[DFT-r2SCAN] Co3Cu [P-6m2], Pd substituting for Cu, 25% Pd: cell parameter a = 2.504 Å, unit-cell parameter c = 16.50 Å, average nearest-neighbor distance at the 12-coordinate dopant site = 2.583 Å, relative change in mean atomic volume = 2.492 %
[AM05] Mn4As6S3 [No. 160], As-site Ge (GeAs) (site 2 of 4), 1 out of 12: D(E) averaged from about 0.4 eV below to about 0.4 eV above E_F = 0.479 states/eV per atom
[DFT-r2SCAN] Cd5HgSSe5 [No. 146]: cell parameter a = 7.472 Å, unit-cell parameter c = 21.11 Å
[DFT-PBEsol] MnPt7 intermetallic [No. 139]: D(E) averaged from about 0.4 eV below to about 0.4 eV above E_F = 1.073 states/eV per atom, maximum spin magnetic moment on a single atom = 3.932 Bohr magnetons
[DFT (LDA)] pyrite-type IrO2, O-site Br (BrO), 12.5% Br doping: D(E) averaged from about 0.4 eV below to about 0.4 eV above E_F = 0.634 states/eV per atom
[DFT-r2SCAN] C54 RuAl2, Ru-site Mo (MoRu), 1 out of 8: substitution energy E_sub = 2.45 eV
[TM] YScO3 (yttrium scandium oxide) [No. 62], (001) surface, 5.4 Å thick layer (remark: doubtful: it includes the strain energy of another functional's geometry): surface energy γ = 1.60 J/m2
[HSE03] InGa2Te3, neutral Te vacancy (site 6 of 6) in a sheet, 36-atom cell: EA = 4.05 eV
[DFT-PBEsol] NaAg2Cl3 [I4/mmm], (100) surface, 9.7 Å film: EA = 3.74 eV
[DFT-PBEsol] Rb2PdSSe [No. 36]: bulk modulus K = 31 GPa
[DFT-PBEsol] ScNbSi [P4/nmm], neutral Nb-on-Sc antisite, 24-atom cell (remark: doubtful: the average over energy may be far from the value at the Fermi level itself, and can even change the other way): D(E) averaged from about 0.4 eV below to about 0.4 eV above E_F = 0.731 states/eV per atom
[rev-vdW-DF2] Nb2Si3C5 [No. 156], C-site Ge (GeC) (site 3 of 5), 1 out of 20: D(E) averaged from about 0.4 eV below to about 0.4 eV above E_F = 0.337 states/eV per atom